Calculated properties

crystal; case; theory; remark; result
Ru(CO)4 + CH3OH → RuH(CH3O)(CO)4 (gas phase, oxidative addition); -; ωB97X-D3(BJ); -; "internuclear distance R(O-H) of the ruptured bond in the reaction product 2.63 Å; Mayer bond order between the formerly bonded O and H atoms in the product 0.00; Ru-O distance in the product (new bond) 2.05 Å; Mayer bond order of the new Ru-O bond in the product 0.72; Ru-H distance in the product (new bond) 1.62 Å; Mayer bond order of the new Ru-H bond in the product 0.84"
the transition state of the gas-phase oxidative addition CoCp(CO) + H2O → CoHCp(OH)(CO); triplet path; ωB97X-D3(BJ); -; "O···H separation in the bond undergoing cleavage 1.65 Å; breaking-bond O-H MBO 0.18; d(Co–O) of the forming bond 1.90 Å; MBO of the forming Co–O bond 0.86; d(Co–H) of the forming bond 1.46 Å; MBO of the forming Co–H bond 0.68"
reactant complex of the gas-phase oxidative addition Ir(C2H4)Cp + CH3OH → IrH(C2H4)(CH3O)Cp; spin multiplicity 1; ωB97X-D3(BJ); -; "O-H bond length (bond that breaks during the reaction) 0.97 Å; Mayer bond order of the O–H bond broken in the reaction 0.94; Ir–O distance (bond formed in the reaction) 2.20 Å; Ir–O Mayer BO (bond made in the reaction) 0.30; Ir–H distance (bond formed in the reaction) 2.64 Å; Ir–H Mayer BO (bond made in the reaction) 0.00"
gas-phase reaction Ir(acac) + CH3OH → IrH(CH3O)(acac); acac: acetylacetonate; ωB97X-D3(BJ); -; "internuclear distance R(O-H) of the ruptured bond in the reaction product 2.49 Å; Mayer bond order between the formerly bonded O and H atoms in the product 0.00; Ir-O distance in the product (new bond) 1.88 Å; Mayer bond order of the new Ir-O bond in the product 1.00; Ir-H distance in the product (new bond) 1.55 Å; Mayer bond order of the new Ir-H bond in the product 0.98"
gas-phase abstraction Ni(tmeda)Cl2 + OH → Ni(CH3N(CH3)CH2CHN(CH3)CH3)Cl2 + H2O; tmeda: tetramethylethylenediamine; ωB97X-D3(BJ); -; "r(O–H) for the bond formed in the second product 0.96 Å; Mayer bond index for the O-H bond formed in the second product 1.00; charge on the oxygen centre in the second product by Hirshfeld partitioning -0.33 e"
gas-phase oxidative addition MoCp2 + CH3OH → MoH(CH3O)Cp2; -; ωB97X-D3(BJ); -; "internuclear distance R(O-H) of the ruptured bond in the reaction product 2.46 Å; Mayer bond order between the formerly bonded O and H atoms in the product 0.00; Mo-O distance in the product (new bond) 2.03 Å; Mayer bond order of the new Mo-O bond in the product 0.76; Mo-H distance in the product (new bond) 1.66 Å; Mayer bond order of the new Mo-H bond in the product 0.84"
gas-phase reaction Ir(acac) + H2O → IrH(acac)(OH); acac: acetylacetonate; ωB97X-D3(BJ); -; "internuclear distance R(O-H) of the ruptured bond in the reaction product 2.48 Å; Mayer bond order between the formerly bonded O and H atoms in the product 0.03; Ir-O distance in the product (new bond) 1.89 Å; Mayer bond order of the new Ir-O bond in the product 1.07; Ir-H distance in the product (new bond) 1.53 Å; Mayer bond order of the new Ir-H bond in the product 1.00"
gas-phase abstraction reaction of SiH2(CH3)2 with OH to give SiH2(CH2)(CH3) and H2O; -; ωB97X-D3(BJ); -; "r(O–H) for the bond formed in the second product 0.96 Å; Mayer bond index for the O-H bond formed in the second product 1.00; charge on the oxygen centre in the second product by Hirshfeld partitioning -0.33 e"
first-order saddle point along the gas-phase oxidative-addition pathway from Pt(CH3)2 + CH3OH to PtH(CH3O)(CH3)2; S = 0 pathway; ωB97X-D3(BJ); -; "O···H separation in the bond undergoing cleavage 1.59 Å; breaking-bond O-H MBO 0.21; d(Pt–O) of the forming bond 2.08 Å; MBO of the forming Pt–O bond 0.49; d(Pt–H) of the forming bond 1.54 Å; MBO of the forming Pt–H bond 0.78"
gas-phase oxidative addition Ir(EtCp) + CH3OH → IrH(CH3O)(EtCp); -; ωB97X-D3(BJ); -; "internuclear distance R(O-H) of the ruptured bond in the reaction product 2.47 Å; Mayer bond order between the formerly bonded O and H atoms in the product 0.00; Ir-O distance in the product (new bond) 1.91 Å; Mayer bond order of the new Ir-O bond in the product 0.91; Ir-H distance in the product (new bond) 1.61 Å; Mayer bond order of the new Ir-H bond in the product 0.95"
NiCl2 + H2O → NiH(OH)Cl2 (gas phase, oxidative addition); -; ωB97X-D3(BJ); "spin-contaminated; a species has a lower, rearranged form"; "internuclear distance R(O-H) of the ruptured bond in the reaction product 2.14 Å; Mayer bond order between the formerly bonded O and H atoms in the product 0.14; Ni-O distance in the product (new bond) 1.72 Å; Mayer bond order of the new Ni-O bond in the product 1.05; Ni-H distance in the product (new bond) 1.40 Å; Mayer bond order of the new Ni-H bond in the product 0.84"
transition state of the gas-phase oxidative addition Ir(acac)(CO) + CH3OH → IrH(CH3O)(acac)(CO); "singlet path; acac: acetylacetonate"; ωB97X-D3(BJ); -; "O···H separation in the bond undergoing cleavage 1.40 Å; breaking-bond O-H MBO 0.30; d(Ir–O) of the forming bond 2.05 Å; MBO of the forming Ir–O bond 0.62; d(Ir–H) of the forming bond 1.60 Å; MBO of the forming Ir–H bond 0.72"
the transition state of the gas-phase oxidative addition Ru(PhEt) + CH3OH → RuH(CH3O)(PhEt); "triplet path; PhEt: ethylbenzene"; ωB97X-D3(BJ); -; "O···H separation in the bond undergoing cleavage 1.40 Å; breaking-bond O-H MBO 0.36; d(Ru–O) of the forming bond 2.06 Å; MBO of the forming Ru–O bond 0.48; d(Ru–H) of the forming bond 1.65 Å; MBO of the forming Ru–H bond 0.60"
abstraction reaction SiH(CH3)3 + O → Si(CH3)3 + OH in the gas phase; -; ωB97X-D3(BJ); -; "r(O–H) for the bond formed in the second product 0.98 Å; Mayer bond index for the O-H bond formed in the second product 0.99; charge on the oxygen centre in the second product by Hirshfeld partitioning -0.17 e"
reactant-side complex (gas-phase oxidative addition, Ru(CO)4 + CH3OH → RuH(CH3O)(CO)4); spin multiplicity 1; ωB97X-D3(BJ); -; "O-H bond length (bond that breaks during the reaction) 0.96 Å; Mayer bond order of the O–H bond broken in the reaction 0.96; Ru–O distance (bond formed in the reaction) 2.38 Å; Ru–O Mayer BO (bond made in the reaction) 0.21; Ru–H distance (bond formed in the reaction) 2.86 Å; Ru–H Mayer BO (bond made in the reaction) 0.00"
MoCl4 + CH3OH → MoH(CH3O)Cl4 (gas phase, oxidative addition); -; ωB97X-D3(BJ); -; "internuclear distance R(O-H) of the ruptured bond in the reaction product 3.22 Å; Mayer bond order between the formerly bonded O and H atoms in the product 0.00; Mo-O distance in the product (new bond) 1.81 Å; Mayer bond order of the new Mo-O bond in the product 1.14; Mo-H distance in the product (new bond) 1.62 Å; Mayer bond order of the new Mo-H bond in the product 0.88"
PtCl2(CO)2 + CH3OH → PtH(CH3O)Cl2(CO)2 (gas phase, oxidative addition); -; ωB97X-D3(BJ); -; "internuclear distance R(O-H) of the ruptured bond in the reaction product 2.54 Å; Mayer bond order between the formerly bonded O and H atoms in the product 0.00; Pt-O distance in the product (new bond) 1.96 Å; Mayer bond order of the new Pt-O bond in the product 0.75; Pt-H distance in the product (new bond) 1.53 Å; Mayer bond order of the new Pt-H bond in the product 0.86"
the transition state of the gas-phase oxidative addition W(CO)5 + H2O → WH(OH)(CO)5; singlet path; ωB97X-D3(BJ); -; "O···H separation in the bond undergoing cleavage 1.57 Å; breaking-bond O-H MBO 0.22; d(W–O) of the forming bond 2.19 Å; MBO of the forming W–O bond 0.61; d(W–H) of the forming bond 1.74 Å; MBO of the forming W–H bond 0.52"
reactant-side complex (gas-phase oxidative addition, W(CO)5 + H2O → WH(OH)(CO)5); spin multiplicity 1; ωB97X-D3(BJ); -; "O-H bond length (bond that breaks during the reaction) 0.97 Å; Mayer bond order of the O–H bond broken in the reaction 0.96; W–O distance (bond formed in the reaction) 2.36 Å; W–O Mayer BO (bond made in the reaction) 0.29; W–H distance (bond formed in the reaction) 2.88 Å; W–H Mayer BO (bond made in the reaction) 0.00"
transition state of the gas-phase oxidative addition CoCp(CO) + CH3OH → CoH(CH3O)Cp(CO); on the triplet surface; ωB97X-D3(BJ); -; "O···H separation in the bond undergoing cleavage 1.64 Å; breaking-bond O-H MBO 0.17; d(Co–O) of the forming bond 1.90 Å; MBO of the forming Co–O bond 0.75; d(Co–H) of the forming bond 1.46 Å; MBO of the forming Co–H bond 0.67"
PtCl2(CO)2 + H2O → PtH(OH)Cl2(CO)2 (gas phase, oxidative addition); -; ωB97X-D3(BJ); -; "internuclear distance R(O-H) of the ruptured bond in the reaction product 2.52 Å; Mayer bond order between the formerly bonded O and H atoms in the product 0.00; Pt-O distance in the product (new bond) 1.99 Å; Mayer bond order of the new Pt-O bond in the product 0.80; Pt-H distance in the product (new bond) 1.53 Å; Mayer bond order of the new Pt-H bond in the product 0.84"
gas-phase reaction HN(CH3)2 + Si(O)(OSiH3)3 → CH3NHCH2 + Si(OH)(OSiH3)3; "second reactant: a molecular model of a non-bridging oxygen, which is an Si-O radical; surface modeled: silica"; ωB97X-D3(BJ); -; "r(O–H) for the bond formed in the second product 0.96 Å; Mayer bond index for the O-H bond formed in the second product 0.93; Hirshfeld charge of the reaction-site O atom in the second product -0.31 e"
transition state of the gas-phase oxidative addition MoCp2 + CH3OH → MoH(CH3O)Cp2; S = 0 pathway; ωB97X-D3(BJ); -; "O···H separation in the bond undergoing cleavage 1.32 Å; breaking-bond O-H MBO 0.36; d(Mo–O) of the forming bond 2.21 Å; MBO of the forming Mo–O bond 0.34; d(Mo–H) of the forming bond 1.75 Å; MBO of the forming Mo–H bond 0.50"
first-order saddle point along the gas-phase oxidative-addition pathway from Rh(CH2CHCH2)(CO) + H2O to RhH(CH2CHCH2)(OH)(CO); S = 0 pathway; ωB97X-D3(BJ); -; "O···H separation in the bond undergoing cleavage 1.58 Å; breaking-bond O-H MBO 0.28; d(Rh–O) of the forming bond 2.05 Å; MBO of the forming Rh–O bond 0.61; d(Rh–H) of the forming bond 1.53 Å; MBO of the forming Rh–H bond 0.72"